With r2SCAN, we obtain for a sheet of SnZrSe4 [#12] (2-layer stack) a N(E) within ~0.2 eV of EF of 0.172 states/eV per atom. With PBEsol, we obtain for Sn2CuCo [#164] an elastic stiffness constant C13 of 82.72 GPa, an elastic stiffness constant C33 of 190.5 GPa, an elastic stiffness constant C44 of 70.66 GPa, a polycrystalline Poisson's ratio ν (Hill average) of 0.320, a longitudinal wave speed cL in a polycrystal of 4.548 km s⁻¹ and a transverse elastic wave velocity in the polycrystal of 2.341 km s⁻¹. Calculations on a neutral vacant Ba site (Va(Ba)) (site 2 of 2) in Ti2SnBa3O9 [#35] (30-atom simulation cell, with respect to the elemental phases) with MACE-MPA-0+D3(BJ) (machine-learned potential) yield a formation energy of 8.7 eV. Calculations on NiB [Cmcm] with PBEsol yield a N(E) within ~0.2 eV of EF of 0.282 states/eV per atom and a mean Fermi velocity ⟨vF⟩ of 4.810 10⁵ m/s. Calculations on Li2SO [#186] with PBEsol (remark: doubtful: the cell and its end members may not have kept one structure) yield a mixing energy relative to LiO and LiS in the P63/mmc structure of 65.72 meV/atom. With PBEsol, we obtain for a sheet of Ti2Zr2TeSe7 a mean nearest-neighbour distance of 2.585 Å, a separation of the outermost nuclei along the surface normal of 3.395 Å, a length of lattice vector a of 7.254 Å, a b of 12.58 Å, a Se–neighbour distance averaged over the 3 closest atoms of 2.606 Å and a Te–neighbour distance averaged over the 3 closest atoms of 2.817 Å. With PBEsol+D3, we obtain for the (010) surface of MgCdZn2O4 [Amm2] (11.8 Å film) (remark: doubtful: it includes the strain energy of another functional's geometry) an E_surf of 2.7 J/m^2. With r2SCAN, we obtain for the (110) surface of TiNiSi [F-43m] (3.9 Å film) a calculated minimum vertical band gap of 0.339 eV. With r2SCAN, we obtain for the (110) surface of H4NBr [P-43m] (14.0 Å film) a CBM depth below vacuum of 1.4 eV. Calculations on Na3As-type rubidium arsenide with PBE (remark: doubtful) yield a N(E) within ~0.2 eV of EF of 0.094 states/eV per atom. Calculations on O substituting for N (O(N)) (next to 2 Nb, 3 Ta and 1 Ti) in Nb2Ta2TiN5 [#12] (20% O-doped) with PBEsol yield a length of lattice vector a of 9.804 Å, a b of 4.313 Å, a cell length c of 6.899 Å, an average bond length at the dopant site (6 nearest neighbors) of 2.291 Å and a change in average atomic volume of 0.927 %. Calculations on a sheet of WSTe [P-3m1] (5 layers) with r2SCAN (remark: doubtful) yield an ionisation energy of 5.2 eV. With PET-OMAD-S (machine-learned potential), we obtain for a neutral Si vacancy (site 1 of 4) in SiGe [P3m1] (32-atom cell, Si-rich) a formation energy of 2.5 eV. Calculations on neutral antisite Zn on the Mg sublattice (Zn(Mg)) in ZnMgO2 [#166] (in-plane biaxial strain of +2.4%, (0001) orientation (pseudocubic {111}), 28-atom simulation cell, elemental phases as reference) with PBEsol yield a formation energy of 2.8 eV. Calculations on 2H-WSe2 [P63/mmc] with HSE06@PBE yield a calculated band gap Eg of 1.4 eV. Measurements on WSe2 (P63/mmc) find a band gap of 1.22 eV (indirect). Calculations on Al4CdZnSe8 [#5] with PBEsol (remark: doubtful) yield a hole effective mass mh* harmonically averaged over directions of 0.405 m_e. With HSE06@PBE, we obtain for a (100)-oriented surface of Ga2PAs [#115] (d_slab = 9.8 Å) a calculated band gap Eg of 1.4 eV. When bulk GaP0.5As0.5 (alloy, F-43m) is measured, the band gap is 2.05 eV. With PBEsol, we obtain for a neutral vacant Si site (Va(Si)) (site 1 of 4) in SnGeSi4N8 [#6] (28-atom simulation cell, with respect to the elemental phases) (remark: doubtful: it includes the strain energy of another functional's geometry) a formation energy of 11.4 eV. Calculations on the (10-10) surface of InAlO3 [P63/mmc] (11.3 Å film) with HSE06@PBE yield a CBM depth below vacuum of 3.9 eV. With LDA, we obtain for Ga3Al3PSb5 [P3m1] a length of lattice vector a of 4.228 Å and a cell length c of 20.75 Å. With PBE+D3(BJ), we obtain for Cd substituting for Fe (Cd(Fe)) in Fe2Sr3O5Br2 [#139] (on 1 of 4 sublattice sites) (remark: not the ground state) a length of lattice vector a of 4.000 Å, a cell length c of 25.50 Å, an average bond length at the dopant site (5 nearest neighbors) of 2.176 Å and a change in average atomic volume of 3.969 %. With SevenNet-0 (machine-learned potential), we obtain for Zn3MgS4 [#31] an E_f of -1.0 eV atom⁻¹. With optB88-vdW, we obtain for TiPtTe4 [C2/m] a N(E) within ~0.4 eV of EF of 0.566 states/eV per atom. Calculations on a neutral N interstitial (N(i)) in L12 scandium trialuminide (32-atom supercell, Sc-rich conditions) with PBE (remark: doubtful: it includes the strain energy of another functional's geometry) yield a formation energy of -0.4 eV.